rhombohedral NbB3 (R-3m), cell parameters taken from MoB3 by r2SCAN → lowest optical phonon at the zone centre (negative if imaginary) 244.3 cm⁻¹
Ga4Al2P5Sb (P3m1) by PET-OMat-S (machine-learned potential) → bulk modulus 69 GPa
Cd3HgTl4Cl4 (I-42m), +1.2% biaxial strain in the (001) plane by HSE06 → volume 32.0 Å³ per atom
cubic AlNi2Mn (Fm-3m) by HISS (remark: doubtful) → lowest optical phonon at the zone centre (negative if imaginary) 234.1 cm⁻¹
orthorhombic Ga3InFe2Mn2 (Fmmm) by r2SCAN (remark: not the ground state; doubtful) → formation energy -0.04 eV per atom
Al2MgO4 spinel (Fd-3m), (111) biaxial strain, ε_∥ = -2.4%, ε_⊥ = 0 by r2SCAN → energy relative to the unstrained cell 18.91 meV/atom, mean in-plane stress, positive in tension -13.61 GPa
zincblende HgTe, uniaxial strain ε = +2% along [111] by PET-OMAD-S+D3(BJ) (machine-learned potential) → energy relative to the unstrained cell 1.927 meV/atom, uniaxial stress, positive in tension 0.944 GPa
tetragonal RuW4 (I4/mmm), cell parameters taken from W4Ag by r2SCAN → density of states within about 0.2 eV of the Fermi level 1.110 states/eV per atom, Drude plasma energy (mean over directions) 5.618 eV, Drude plasma energy (in the basal plane) 5.647 eV, Drude plasma energy (along c) 5.559 eV, resistivity times mean free path, ρλ (mean over directions) 7.354 10⁻¹⁶ Ω m², resistivity times mean free path, ρλ (in the basal plane) 7.212 10⁻¹⁶ Ω m²
triclinic C2BrNO (P-1), external pressure of 1.5 GPa by r²SCAN+D3(BJ) → lowest optical phonon at the zone centre (negative if imaginary) 47.68 cm⁻¹
hexagonal BiNaK2 (P63/mmc), (0001) plane strained biaxially by -3% by PBEsol → volume 37.1 Å³ per atom
tetragonal SnCdS2 (P4/mmm) by HSE06 → formation energy -0.47 eV per atom
triclinic Al7Cu (P-1) by PBEsol → density of states within about 0.2 eV of the Fermi level 0.350 states/eV per atom